DFT results

Within MACE-MPA-0 (machine-learned potential), ordered Hf0.5Zr0.5O2 in Pc is found to have a heat of formation of -3.63 eV per atom.
Sc2TiAlO6 in P4/mmm was studied in PBE, where its heat of formation equals -2.78 eV per atom.
Within MACE-MPA-0 (machine-learned potential), Zr2WC3 in I4/mmm is found to have a heat of formation of -0.54 eV per atom.
InCu3O2 in Pmma was studied in MACE-MPA-0 (machine-learned potential), where its heat of formation equals -0.49 eV per atom.
antiperovskite Sc3InN in Pm-3m was studied in r2SCAN, where its heat of formation equals -1.30 eV per atom.
Within PBE, VZr2CN2 in Immm is found to have a heat of formation of -1.19 eV per atom.
GeGa2Sb2Te7 in P3m1 was studied in rev-vdW-DF2, where its heat of formation equals -0.13 eV per atom.
HfSi4C3Ge2 in R3m was studied in LDA (remark: doubtful: it includes the strain energy of another functional's geometry), where its heat of formation equals 0.05 eV per atom.
Within LDA, SiPI in P3m1 (remark: doubtful: it includes the strain energy of another functional's geometry) is found to have a heat of formation of -0.21 eV per atom.
Within SevenNet-l3i5 (machine-learned potential), MoReSe4 in P-6m2 (remark: doubtful: it includes the strain energy of another functional's geometry) is found to have a heat of formation of -0.37 eV per atom.
Within r2SCAN+rVV10, BiSbSe3 in Cm (remark: doubtful: it includes the strain energy of another functional's geometry) is found to have a heat of formation of -0.36 eV per atom.
Within PET-MAD-S 1.6 (machine-learned potential), HgGeN2 in P3m1 is found to have a heat of formation of 0.59 eV per atom.
Within PBEsol, Co3Ag3Sn2 in Pmm2 is found to have a heat of formation of 0.20 eV per atom.
Li2MnS2O8 in P21/c was studied in PBE+U, where its heat of formation equals -2.20 eV per atom.
Within r2SCAN+D3(BJ), copper(I) gallium oxide in P3m1 (remark: doubtful: it includes the strain energy of another functional's geometry) is found to have a heat of formation of -1.20 eV per atom.
Within MACE-MPA-0 (machine-learned potential), TiVC2 in P4/mmm is found to have a heat of formation of -0.71 eV per atom.
HfSn3O8 in P-4m2 was studied in PBE, where its heat of formation equals -1.94 eV per atom.
BaSrHf2O6 in Amm2 was studied in SevenNet-l3i5 (machine-learned potential), where its heat of formation equals -3.38 eV per atom.
Within PBEsol, TaAlN2 in P-6 is found to have a heat of formation of -0.88 eV per atom.
TiVAl2 in P4/mmm was studied in PBEsol, where its heat of formation equals -0.31 eV per atom.
Within TPSS, 6H-carborundum in P63mc is found to have a heat of formation of -0.37 eV per atom. As measured, SiC (P63mc) has a formation enthalpy of -65.2 kJ/mol, or -0.338 eV/atom (6H, 298 K).
Within MACE-MPA-0 (machine-learned potential), RbO in P63/mmc is found to have a heat of formation of -1.06 eV per atom. In experiments on Rb2O2 (Immm), the formation enthalpy is -472 kJ/mol (298 K).
Within optB88-vdW, NbZrGe2O8 in P-4m2 (remark: doubtful: it includes the strain energy of another functional's geometry) is found to have a heat of formation of -2.45 eV per atom.
Ga3AlP2Sb2 in I212121 was studied in PET-OMat-S (machine-learned potential), where its heat of formation equals -0.24 eV per atom.
Within LDA, CdHg4SSe4 in Imm2 (remark: doubtful: it includes the strain energy of another functional's geometry) is found to have a heat of formation of -0.26 eV per atom.
CuNi2AgAl4 in P4/mmm was studied in PW91 (remark: doubtful: it includes the strain energy of another functional's geometry), where its heat of formation equals -0.32 eV per atom.
Within PBEsol, ZrC12 in Fm-3m is found to have a heat of formation of 2.10 eV per atom.
Within RPBE, GaInO3 in R32 (remark: doubtful: it includes the strain energy of another functional's geometry) is found to have a heat of formation of -1.46 eV per atom.
Within PBEsol, NbSn2Te6 in C2/m is found to have a heat of formation of -0.20 eV per atom.
W2MoO9 in P4/mmm was studied in PBEsol (remark: doubtful: it includes the strain energy of another functional's geometry), where its heat of formation equals -2.07 eV per atom.
HfZrMoN3 in P3m1 was studied in optB88-vdW (remark: doubtful: it includes the strain energy of another functional's geometry), where its heat of formation equals -1.38 eV per atom.
Within MACE-MPA-0 (machine-learned potential), Ni2CoSn in F-43m (remark: not the ground state) is found to have a heat of formation of -0.03 eV per atom.